First-principles data

When Si on Hf's site next to W on Hf's site in monoclinic HfO2 (space group P21/c) (charge +1, spin 1/2, about C1 symmetry, nucleus: Hf with 7 O at 2.07 to 2.24 Å, 3.47 Å from the atom with the most spin) is calculated with PBEsol on HSE06 geometries, the local spin population from Voronoi analysis is 0.006 electrons.

We ran DD-PBE0 on HSE06 geometries on a substitutional Pt impurity at the Zr site in monoclinic zirconium dioxide (charge +2, spin 1, about C1 symmetry, nucleus: Zr with 7 O at 2.05 to 2.28 Å, 3.72 Å from the atom with the most spin) (remark: a lower, rearranged state exists) and found that its local spin population from Voronoi analysis is 0.001 electrons.

When Sc on La's site in hexagonal La2O3 (space group P-3m1) (charge -1, spin 1/2, about Cs symmetry, nucleus: Sc with 4 O at 2.00 to 2.02 Å, part of the defect, 3.52 Å from the atom with the most spin) is calculated with PBEsol on HSE06 geometries (remark: the cell is far too small for this state), the local spin population from Voronoi analysis is 0.015 electrons.

When Zn on Ga's site next to Zn on Ga's site in zinc-blende GaP (space group F-43m) (charge -1, spin 1/2, about C2v symmetry, nucleus: Ga with 4 P at 2.32 to 2.37 Å, 2.32 Å from the atom with the most spin, mean of 2 alike) is calculated with r2SCAN on HSE06 geometries (remark: probably depends on the cell's size), the local spin population from Voronoi analysis is -0.001 electrons.

When a vacancy–N defect pair (Vac_In–N_P) in ZB indium(III) phosphide (charge -2, spin 1/2, about Cs symmetry, nucleus: P with 4 In at 2.56 to 2.58 Å, 4.04 Å from the atom with the most spin) is calculated with HSE, the local spin population from Voronoi analysis is 0.038 electrons, the PAW-sphere s spin population of the atom is 0.002 electrons and the PAW-sphere p spin population of the atom is 0.022 electrons.

When the Ge–vacancy pair (Vac_C–Ge_C) in carbon (space group #227) (charge +1, spin 1/2, about C2h symmetry, nucleus: C with 4 C at 1.54 to 1.56 Å, 2.46 Å from the atom with the most spin, mean of 2 alike) is calculated with r2SCAN on HSE06 geometries, the local spin population from Voronoi analysis is 0.017 electrons.

When La on Al's site next to a vacancy of O in alpha-Al2O3 (space group R-3c) (charge +1, spin 1/2, about C1 symmetry, nucleus: Al with 5 O at 1.78 to 2.00 Å, 2.94 Å from the atom with the most spin) is calculated with HSE, the local spin population from Voronoi analysis is 0.158 electrons, the PAW-sphere s spin population of the atom is 0.009 electrons, the PAW-sphere p spin population of the atom is 0.021 electrons and the atomic d spin population ρd (PAW sphere) is 0.012 electrons.

When a substitutional Ir impurity at the Zn site in zincite (zinc(II) oxide) (charge +1, spin 1, about Cs symmetry, nucleus: Ir with 5 O at 2.01 to 2.14 Å, part of the defect and with the most spin) is calculated with DD-PBE0 on HSE06 geometries, the local spin population from Voronoi analysis is 1.412 electrons.

We ran r2SCAN on HSE06 geometries on the Bi–vacancy pair (Vac_Ge–Bi_Ge) in α-germanium (at the measured lattice, charge -2, spin 1/2, about Cs symmetry, nucleus: Ge with 4 Ge at 2.45 to 2.46 Å, 4.24 Å from the atom with the most spin, mean of 2 alike) (remark: probably depends on the cell's size; sensitive to the k-mesh) and found that its local spin population from Voronoi analysis is 0.017 electrons.

We ran r2SCAN on HSE06 geometries on B on Si's site next to N on O's site in HfSiO4 (space group I41/amd) (charge -1, spin 1/2, about Cs symmetry, nucleus: Hf with 7 O at 2.11 to 2.36 Å and 1 N at 2.24 Å, 2.24 Å from the atom with the most spin) and found that its local spin population from Voronoi analysis is -0.009 electrons.

When Al on Si's site next to Al on Si's site in 4H-SiC (space group P63mc) (4H polytype, charge 0, spin 1, on the quasi-cubic site of Si and the quasi-cubic site of Si, about Cs symmetry, nucleus: Si with 4 C at 1.86 to 1.89 Å, 3.57 Å from the atom with the most spin, mean of 2 alike) is calculated with HSE (remark: the ground state is unsure; probably depends on the cell's size), the local spin population from Voronoi analysis is 0.000 electrons, the PAW-sphere s spin population of the atom is -0.002 electrons, the PAW-sphere p spin population of the atom is -0.002 electrons and the atomic d spin population ρd (PAW sphere) is 0.005 electrons.

When a Na–Zr defect pair (Na_i–Zr_Si) in low quartz (silicon dioxide) (charge 0, spin 1/2, about C1 symmetry, nucleus: Si with 4 O at 1.58 to 1.63 Å, 3.32 Å from the atom with the most spin) is calculated with HSE (remark: this charge is never the stable one), the local spin population from Voronoi analysis is 0.001 electrons, the PAW-sphere s spin population of the atom is 0.001 electrons and the PAW-sphere p spin population of the atom is 0.001 electrons.

When an Y–Sr defect pair (Y_Hf–Sr_Hf) in ordered Hf0.5Zr0.5O2 (space group #7) (polar orthorhombic phase, Hf and Zr in alternate (001) planes, charge 0, spin 1/2, about C1 symmetry, nucleus: Y with 8 O at 2.11 to 2.53 Å, part of the defect, 4.35 Å from the atom with the most spin) is calculated with r2SCAN on HSE06 geometries (remark: a lower, rearranged state exists), the local spin population from Voronoi analysis is 0.001 electrons.

When Cd on Ga's site next to P on N's site in wurtzite GaN (space group P63mc) (charge 0, spin 1/2, about Cs symmetry, nucleus: Cd with 3 N at 2.12 to 2.13 Å and 1 P at 2.42 Å, part of the defect, 2.42 Å from the atom with the most spin) is calculated with HSE, the local spin population from Voronoi analysis is 0.094 electrons, the PAW-sphere s spin population of the atom is -0.010 electrons, the PAW-sphere p spin population of the atom is 0.049 electrons, the atomic d spin population ρd (PAW sphere) is 0.046 electrons and the f-orbital spin population in the atom's PAW sphere is 0.005 electrons.

When a N–F defect pair (N_O–F_O) in C-type yttria (charge -1, spin 1/2, about C1 symmetry, nucleus: F with 4 Y at 2.30 to 2.46 Å, part of the defect, 2.32 Å from the atom with the most spin) is calculated with PBEsol on HSE06 geometries (remark: this charge is never the stable one), the local spin population from Voronoi analysis is 0.085 electrons.

We ran HSE on vanadium in an interstitial position adjacent to substitutional Au in c-silicon (charge +2, spin 1, about C2v symmetry, nucleus: Si with 4 Si at 2.35 to 2.36 Å, 4.8 Å from the atom with the most spin, mean of 2 alike) and found that its local spin population from Voronoi analysis is -0.012 electrons, its PAW-sphere s spin population of the atom is 0.002 electrons, its PAW-sphere p spin population of the atom is -0.004 electrons and its atomic d spin population ρd (PAW sphere) is -0.002 electrons.

We ran DD-PBE0 on HSE06 geometries on a substitutional Fe impurity at the Al site in wurtzite aluminum nitride (space group #186) (charge +1, spin 2, about C3v symmetry, nucleus: Al with 4 N at 1.87 to 1.90 Å, 3.14 Å from the atom with the most spin, mean of 6 alike) and found that its local spin population from Voronoi analysis is 0.012 electrons.

We ran r2SCAN on HSE06 geometries on a substitutional Mn impurity at the Si site in zinc-blende Si0.5Ge0.5 (space group #216) (an ordered alloy, charge 0, spin 3/2, about C3v symmetry, nucleus: Si with 4 Ge at 2.37 to 2.40 Å, 4.01 Å from the atom with the most spin, mean of 3 alike) (remark: may be spin-contaminated; sensitive to the k-mesh) and found that its local spin population from Voronoi analysis is 0.012 electrons.